Computed values

Within scalar-relativistic ωB97M-V, the N–Ne pair (neutral atoms, isolated) (lowest electronic state found, relative to the separate atoms) (remark: not checked against measurements) is found to have an interaction energy (0.07 Å apart) of 9171.3 eV, an interaction energy (0.1 Å apart) of 5468.3 eV, an interaction energy (0.125 Å apart) of 3837.4 eV, an interaction energy (0.15 Å apart) of 2818.5 eV, an interaction energy (0.2 Å apart) of 1684.7 eV and an interaction energy (0.25 Å apart) of 1113.7 eV.
wurtzite AlN with B on 4.17% of the cation sites (stress-free, one quasi-random Al46B2N48 cell) was studied in r²SCAN (remark: the same calculation in r2SCAN+rVV10 missed its lab check), where its electromechanical coupling kt² equals 5.9 %.
monoclinic rhenium phosphide Re3P4 [C2/m, monoclinic] (r2SCAN structure, axes b < c < a) was studied in r²SCAN, where its mean Fermi velocity equals 4.61 ×10⁵ m/s.
The band of the bend of CH bonded to two C and Ru (mixed with the C-C stretch of CH bonded to two C and Ru; the highest in wavenumber of 7 such; one mode per cell) at the reacting site after the step aniline → NHPh* + H* (aniline dissociates at a bond to H) on bare Ru(0001) (1.0 nm² cell) was studied in r2SCAN+rVV10 (remark: such values missed their lab check in r2SCAN+rVV10; the product may have lower forms), where its harmonic wavenumber equals 1418 cm-1 and its harmonic wavenumber with D in place of H equals 1323 cm-1.
Within r2SCAN+rVV10, a free-standing (111) slab of polar orthorhombic (Pca21) Hf0.5Zr0.5O2 with 5 cation layers (polar axis c, Hf and Zr in alternate planes, with 4 HF taken up on each face per 45 Å² cell) (remark: not checked against measurements; some molecules are loosely bound and turn easily; sensitive to the arrangement of H) is found to have a vacuum level at the polarization's positive face minus that at its negative face of -3.24 eV and a change in ionisation energy from the bare film (from the bulk band edge, mean of both faces) of -0.03 eV.
Within r2SCAN+rVV10//rev-vdW-DF2, the surface step Sc(CH3NCH2)(ads) → Sc(ads) + CH3NCH2(ads) on Al3Sc(111) with mixed Al/Sc termination (remark: this method puts whole depositions too far uphill) is found to have a reaction energy (each species adsorbed separately) of 0.44 eV.
Within r2SCAN+rVV10//rev-vdW-DF2, CCCCC(a) → CCC(a) + C2(a) at the Al-terminated Al3Ti(110) surface (remark: not checked against measurements) is found to have a reaction energy (each species adsorbed separately) of -0.76 eV.
Within RPBE on rescaled r2SCAN geometries, a freestanding 0.76 nm thick membrane with (110) surface orientation, made of cubic Cu [Fm-3m, cubic] (6 atomic layers, with 5.5 O atoms/nm² adsorbed in an ordered layer on the top face, 300 K, current along [001]) (remark: not checked against measurements) is found to have a ballistic conductance per width (Fermi level shifted by -0.2 eV) of 4.85 G₀/nm, a ballistic conductance per width (Fermi level shifted by -0.1 eV) of 5.74 G₀/nm, a ballistic conductance per width (Fermi level shifted by +0.1 eV) of 5.46 G₀/nm and a ballistic conductance per width (Fermi level shifted by +0.2 eV) of 5.41 G₀/nm.
the reaction O2* → 2 O* on Si-terminated hexagonal MoSi2(10-11) was studied in optB88-vdW//rev-vdW-DF2 (remark: not checked against measurements), where its reaction energy (each species adsorbed separately) equals -4.07 eV.
Within B2GP-PLYP-D3(BJ)//ωB97X-D3(BJ), the gas-phase dissociative ionization e⁻ + GaMe(nBu) → GaMe + nBu⁺ (rearranged) + 2 e⁻ (remark: not checked against measurements) is found to have a thermochemical threshold energy at 0 K of 8.29 eV.
Within r2SCAN+rVV10, wurtzite AlN co-doped with Ti on 4.17% of cation sites and C on 4.17% of anion sites (stress-free, one quasi-random Al46Ti2C2N46 cell) is found to have a mean Born effective charge of Al (perpendicular to c) of 2.56 e, a mean Born effective charge of Al (along c) of 2.73 e, a mean Born effective charge of Ti (perpendicular to c) of 2.75 e, a mean Born effective charge of Ti (along c) of 3.58 e, a mean Born effective charge of N (perpendicular to c) of -2.58 e and a mean Born effective charge of N (along c) of -2.72 e.
Within RPBE, sulfur at the coincidence-lattice interface between the (111) face of Ir and the (0001) face of Ti (one solute atom per 1.02 nm², matched at 16:13 surface cells, rotated by 13.9°, Ti strained by 2.7% and 2.7%) (remark: the same calculation in r2SCAN missed its lab check; an idealized interface, with no sites tried inside the Ti; the interface's composition is only metastable; a lower structure may exist; a lower, rearranged form isn't counted; the conductor would break within itself first) is found to have a Rice-Wang change in the work of separation per solute atom (negative if embrittling) (solute on the Ir fracture surface) of -3.28 eV.